First-principles data

DFT-PBEsol run on RhNi3 (I4/mmm, tetragonal) finished: bulk modulus = 237 GPa
SevenNet-0 (machine-learned potential) run on Ce2PtRh5B2 (I4/mmm, tetragonal) finished: bulk modulus = 190 GPa
DFT-PBEsol run on Sc2HfP2 (P4/mbm) finished: bulk modulus = 116 GPa
rigid-ion Morse (force field) run on Sr4SiGeO8 (F222, orthorhombic) finished: bulk modulus = 68 GPa
MACE-MPA-0 (machine-learned potential) run on CuNi5Se8 (F-43m, cubic) finished: bulk modulus = 87 GPa
MACE-MPA-0 (machine-learned potential) run on Co2PtNi9 (P-3m1, trigonal) finished: bulk modulus = 220 GPa
Stillinger-Weber (force field) run on Cd4SSeTe2 (Amm2, orthorhombic) finished: bulk modulus = 48 GPa
EAM (force field) run on FeCoPt (Imm2, orthorhombic) finished: bulk modulus = 194 GPa
DFT-r2SCAN run on Zr5MnSb2 (I4/mcm, tetragonal) (remark: doubtful) finished: bulk modulus = 108 GPa
SevenNet-l3i5 (machine-learned potential) run on YBiO2Se (Cmcm, orthorhombic) finished: bulk modulus = 78 GPa
DFT-PBEsol run on CoPd4Ni3 (P3m1, trigonal) finished: bulk modulus = 211 GPa
MACE-MPA-0 (machine-learned potential) run on Ba3Sc2ZrO9 (P-3m1, trigonal) finished: bulk modulus = 122 GPa
DFT-r2SCAN run on Pd5AgAu2 (Cmmm) finished: bulk modulus = 165 GPa
SevenNet-l3i5 (machine-learned potential) run on Sr3SeTe2 (Immm, orthorhombic) finished: bulk modulus = 32 GPa
PET-OMAD-S (machine-learned potential) run on SrCaAg2As2 (P-3m1, trigonal) finished: bulk modulus = 55 GPa
PET-MAD-S 1.6+D3(BJ) (machine-learned potential) run on Bi3SbSe8 (P1) finished: bulk modulus = 24 GPa